a-InGaZnO4 (6.9 OH/nm²), band of the bend of OH bonded to two Zn (the lower in wavenumber of 2 such; one mode per cell) at the reacting site before the step O-H* + O-ZnEt* → (O)2Zn* + C2H6 (earlier: ZnEt2 binds at O-H and loses Et as C2H6), A_cell = 1.2 nm² by rev-vdW-DF2 (remark: such values missed their lab check in r2SCAN+rVV10; one small patch, and a learned potential made the glass; less sure, as it couples to atoms that were held) => harmonic wavenumber 723 cm-1